orthorhombic copper selenophosphate (space group Pmn2₁, orthorhombic), interstitial Li (Liᵢ), growth conditions most conducive to defect formation
functional: r2SCAN with HSE06 band edges
remark: further charges may be stable
defect formation enthalpy with the Fermi energy at midgap: 1.12 eV

monoclinic AgInTeSe (space group Cc, monoclinic), Se monovacancy (V(Se)), growth conditions most conducive to defect formation
functional: r2SCAN+rVV10 with HSE06 band edges
formation energy at the VBM for charge state +2: 1.57 eV
formation energy at the VBM for charge state 0: 1.70 eV
formation energy at the VBM for charge state -1: 2.37 eV
formation energy at the VBM for charge state -2: 3.54 eV

BaMg2Bi2 (space group P-3m1), Fe on Mg's site
functional: DFT-HSE06
transition level ε(0/-) measured from the VBM: 1.04 eV
transition level ε(0/-) measured down from the CBM: 0.08 eV

NiSi2 (space group Fm-3m), Ti migration by the vacancy mechanism, fluorite-type, on Ni's site, paired with a vacancy of Ni
functional: DFT-r2SCAN
remark: In r2SCAN the search met a form with two or more host atoms on other elements' sites, 1.3 eV under the path's top; The r2SCAN search in 96 sites also met a path whose top is at only about 2.2 eV
migration energy barrier E_mig (for transport at least along [1 0 1]): 2.87 eV
highest transition state energy for dopant hopping: 2.62 eV

K3FeO3 (space group C2/m), (11-1) surface, ending in K over K2O
functional: r2SCAN+U
displacement of surface potassium atoms away from the middle of the slab: -0.21 Å

rhombohedral C₈H₂Mn₂O₆ (112̄0) (space group R3̄, rhombohedral), MnO termination above O, from the bulk band edges
functional: r2SCAN+rVV10
ionisation energy: 4.64 eV

hexagonal SrAg₅ (101̄0) (space group P6/mmm, hexagonal), SrAg termination above Ag
functional: DFT-r2SCAN
work function: 3.01 eV

monoclinic niobium oxide diiodide (100) (space group C2, monoclinic), I termination above I and Nb₂O₂
functional: r2SCAN+rVV10
surface energy per unit area: 0.14 J/m^2

hexagonal PbNb₃S₆ (101̄1) (space group P6₃/mcm, hexagonal), S termination above Pb and, on the other side, Nb termination above S, S, Nb, S and S
functional: DFT-r2SCAN
γ_avg: 1.14 J/m^2
mean direction-averaged surface stress (tensile positive): 0.4 N/m

Sr₁.₁₂₅Ca₁.₈₇₅SiO (space group Pnma, orthorhombic), substitutionally disordered alloy
functional: DFT-HSE06
remark: The cell didn't keep the structure that is given, since the atoms of one kind of site moved 0.30 Å together, so its values are those of a distorted form
theoretical SOC-corrected band gap: 0.58 eV

cubic rubidium hexachloroplatinate (space group Fm3̄m, cubic), Ni-for-Pt substitution (Ni(Pt))
functional: DD-RSH-CAM
remark: further charges may be stable
transition level ε(0/-) measured from the VBM: 1.13 eV
transition level ε(0/-) measured down from the CBM: 3.75 eV
transition level ε(-/2-) measured from the VBM: 2.95 eV
transition level ε(-/2-) measured down from the CBM: 1.93 eV

monoclinic Cu₂Sb₂Se₅ (space group C2/m, monoclinic)
functional: r2SCAN+rVV10
closest Cu–Se contact distance: 2.35 Å
closest Sb–Se contact distance: 2.61 Å